Computed values

| crystal | symmetry | case | method | remark | result |
|---|---|---|---|---|---|
| TaNiB | Cmcm | - | WC | - | average volume per atom 11 Å³ per atom |
| Sr₃HfAl₂O₉ | P-3m1 | - | LDA | - | mean density of states in a window of roughly ±0.4 eV centred on EF 0.567 states/eV per atom |
| MnRhAsO | P4/nmm | neutral Mn vacancy defect, 32-site supercell | r2SCAN+rVV10 | - | mean density of states in a window of roughly ±0.4 eV centred on EF 0.191 states/eV per atom; spin polarization ratio near the Fermi energy 29.43 %; net spin magnetization integrated over the cell 5.416 μB; maximum atom-resolved spin moment 4.148 μB |
| Ti₅Si | R32 | neutral Si vacancy defect, supercell of 24 atoms, under titanium-rich conditions | rev-vdW-DF2 | doubtful: it includes the strain energy of another functional's geometry | formation energy 2.4 eV |
| TaGeSb | - | thin (100)-oriented layer, about 7 Å thick, orientation given in the ordered crystal's axes, with vanadium in place of the outermost tantalum | r2SCAN | - | calculated VBM–CBM gap 0.0 eV |
| Ir₃Zn₇ | C2/m | - | HSE06 | doubtful: it includes the strain energy of another functional's geometry | enthalpy of formation -0.3 eV per atom |
| AgCu | R-3m | (11-20) surface, 6.9 Å film | rMS-RPBEl | - | calculated VBM–CBM gap 0.0 eV |
| U₂O₂Te (1 0 1) | I4/mmm | 7.4 Å thin film | SevenNet-0 (machine-learned potential) | - | surface energy 0.9 J/m2 |
| ScPt2Si | Cmcm | (010) surface, 9.8 Å film | vdW-DF-cx | doubtful: it includes the strain energy of another functional's geometry | surface energy 2.3 J/m2 |
| manganese distannide | I4/mcm | Y substituting for Sn, substitution level 1/16 | r2SCAN | - | length of lattice vector a 6.785 angstrom; length of lattice vector c 5.677 angstrom; average distance from the impurity site to the 15 nearest atoms 3.315 angstrom; change in average atomic volume 1.466 % |
| Ta3In | - | (110) film, about 7 Å thick | PBEsol | - | mean density of states in a window of roughly ±0.2 eV centred on EF 0.965 states/eV per atom |
| NiCu2 | P-3m1 | (0001) surface, 12.2 Å film | LDA | - | calculated VBM–CBM gap 0.0 eV |
| MgHgZn₂Te₃Se | Cm | - | WC | doubtful: it includes the strain energy of another functional's geometry | mixing enthalpy with respect to I-42m MgHgZn₂Se₄ and I-42m MgHgZn₂Te₄ 7.499 meV per atom |
| PbSnTe₂ | Amm2 | two-dimensional crystal, N = 3 layers | rev-vdW-DF2 | doubtful | ionization energy 3.9 eV |
| SnPtS₃Te | Cm | neutral Te on the Sn site (site 2 of 2), 24-site supercell | MS-B86bl | - | mean density of states in a window of roughly ±0.4 eV centred on EF 0.137 states/eV per atom |
| NbPtGe | Pnma | (001) surface, 3.7 Å film | r2SCAN | - | surface energy 1.7 J/m2 |
| Ti4Mo3 | R-3m | - | HSEsol | - | calculated VBM–CBM gap 0.0 eV |
| gamma2-Mn₅Al₈ | R3m | Ag substituting for Mn (next to 6 Al and 6 Mn), substitution level 1/10 | HISS | doubtful | net spin magnetization integrated over the cell 31.3 μB |
| weberite-type Gd₃TaO₇ | C222₁ | F substituting for O (site 3 of 5), substitution level 1/28 | PBE0 | - | calculated widest DOS gap near the Fermi level EF 4.438 eV; calculated highest occupied to lowest unoccupied eigenvalue gap 1.384 eV; maximum atom-resolved spin moment 6.937 μB |
| ramsdellite TiO2 | Pnma | La substituting for Ti, 1 in 8 | HSE06 | - | average distance from the impurity site to the 6 nearest atoms 2.413 angstrom; change in average atomic volume 13.23 % |
| Ti2As | Pnma | (001) surface, 4.1 Å film | PBEsol | - | work function 4.1 eV |
| Cu₂ZnSiO₄ | C2/m | S substituting for O (4-fold site), substitution level 1/16 | HSE06 | - | calculated widest DOS gap near the Fermi level EF 2.565 eV; calculated highest occupied to lowest unoccupied eigenvalue gap 2.565 eV |
| Pd₂AuGa₂ | P4/mbm | Cu substituting for Au, substitution level 1/6 | SevenNet-l3i5 (machine-learned potential) | - | substitution energy E_sub 0.3 eV |
| Pt5Cu | Cmmm | neutral Cu vacancy, 36-atom cell, Pt-rich | MACE-MPA-0 (machine-learned potential) | - | formation energy 0.8 eV |
| Y₄Ir₂Pd (10-11) | R-3m | 12.3 Å thin film | HSE06 | - | work function 2.8 eV |
| FeCo₃ | I4/mmm | - | PBEsol | - | bulk modulus B0 229 GPa |
| HfTi₂CrC₄ | C2/m | - | PBEsol+DMFT | - | largest lasting magnetic moment of any d shell in the paramagnetic regime 1.059 μB; largest instantaneous d-shell magnetic moment 2.149 μB; quasi-particle mass in units of the bare band mass 1.859 |
| ZnN₂H₄Te | P2₁ | neutral H vacancy defect (site 1 of 4), 32-site supercell | LDA | - | net spin magnetization integrated over the cell 1 μB; maximum atom-resolved spin moment 0.397 μB |
| LiNi₂Si | - | thin (110)-oriented layer, approximately 10 Å thick | LDA | - | mean density of states in a window of roughly ±0.2 eV centred on EF 0.542 states/eV per atom |
| ZnCd₃SSe₂Te | Amm2 | - | Stillinger-Weber (force field) | - | transverse acoustic velocity vT in polycrystalline form 2.299 km s⁻¹; Debye temperature derived from elastic moduli 254.4 K |
| Zr₄CoRu₃Si₄ | P-1 | - | HSE06 | - | mean density of states in a window of roughly ±0.4 eV centred on EF 0.390 states/eV per atom |
| CuAlSSe | Cc | (010) surface, 11.5 Å film | PBEsol | - | surface energy 0.5 J/m2 |